Simulation summary

Compound, Symmetry, Method, Remark, Result
orthorhombic ordered Cd₀.₂Zn₀.₈Te₀.₈S₀.₂, Imm2, r2SCAN+rVV10, -, Cd-site Vzz 1.53 ×10²¹ V/m²; quadrupole asymmetry parameter for cadmium 0.33; S-site Vzz -1.41 ×10²¹ V/m²; quadrupole asymmetry parameter for sulfur 0.10; magnitude of CQ(S) 2.36 MHz; position of the highest-frequency peak in the sulfur NQR spectrum 1.18 MHz
orthorhombic Pd₅Si, Cmcm, r2SCAN, -, average imaginary part of the interband relative permittivity (800–2500 nm) 46
trigonal RbCr(SeO₄)₂, P3̄, r2SCAN, -, effective mass of electrons 7.30 m₀
cubic Ti₂VMo, Fm3̄m, r2SCAN, -, mean Ti Bader volume 11.5 Å³; mean V Bader volume 15.6 Å³; mean Mo Bader volume 25.0 Å³
tetragonal AuZn, I4₁/amd, r2SCAN, -, DOS at the Fermi level (SOC included) 0.18 per eV per atom
monoclinic Pd₆Pt₂Bi, C2/m, r2SCAN, "metallic, and in good metals electrons carry most of the heat", Pugh ratio (K/G) 4.55; longitudinal wave speed cL 4.02 km s⁻¹; transverse sound velocity 1.66 km s⁻¹; average sound speed v_avg 1.87 km s⁻¹; θ_Debye 222 K; minimum lattice contribution to the thermal conductivity 0.64 W/(m K)
rhombohedral Ti₂RhN, R3̄m, r2SCAN, -, L* 79; CIE 1976 a* coordinate 0.00; color parameter b* 3; CIELAB chroma C* 3
high-pressure clinoenstatite (MgSiO₃), -, r2SCAN, -, Si-site Vzz -4.31 ×10²¹ V/m²; quadrupole asymmetry parameter for silicon 0.36
monoclinic C₁₁H₁₂O₇S, P2₁/m, r2SCAN+rVV10, -, electron occupation of the 2p subshell per carbon atom 2.7; centroid of the occupied C 2p PDOS (E_VBM = 0) -4.56 eV; electron occupation of the 1s subshell per hydrogen atom 0.6; centroid of the occupied H 1s PDOS (E_VBM = 0) -5.36 eV; electron occupation of the 2p subshell per oxygen atom 4.7; centroid of the occupied O 2p PDOS (E_VBM = 0) -3.17 eV
triclinic Ge₂As₂O₇, P1̄, r2SCAN, -, formation energy relative to the convex hull 76 meV per atom; crystal binding energy relative to isolated atoms 4.53 eV/atom; density 3.86 g cm⁻³
monoclinic CoU₂F₁₀·8H₂O, P2₁/c, r2SCAN+U+rVV10, -, site-projected magnetic moment of Co 2.65 μB
monoclinic C₅H₁₁NO₂S, C2/c, r2SCAN+rVV10, -, magnitude of CQ(S) 45.2 MHz; position of the highest-frequency peak in the sulfur NQR spectrum 23.9 MHz
monoclinic Rb₂Li₂PdO₄, C2/m, r2SCAN, -, electron effective mass along b 2.5 m₀; me* along c 2.7 m₀
monoclinic LaUO₂(CN₂), Cm, r2SCAN, -, average QTAIM charge of La 2.11 e; average QTAIM charge of U 2.20 e; average QTAIM charge of C 1.70 e; average QTAIM charge of O -1.37 e; average QTAIM charge of N -1.63 e
tetragonal TlCu₂Te₂, I4/mmm, r2SCAN, -, interband ε2 at 0.5 eV 22; interband ε2 at 0.75 eV 21; interband ε2 at 1 eV 7.7; interband ε2 at 1.25 eV 3.4; interband ε2 at 1.5 eV 1.4; interband ε2 at 2 eV 2.9
tetragonal MgHfCuIn, P4mm, r2SCAN, -, electron occupation of the 5d subshell per hafnium atom 3.3; DOS-weighted average of E − EF over occupied Hf 5d states -2.01 eV; electron occupation of the 3d subshell per copper atom 9.7; DOS-weighted average of E − EF over occupied Cu 3d states -3.44 eV; electron occupation of the 5s subshell per indium atom 1.2; DOS-weighted average of E − EF over occupied In 5s states -5.93 eV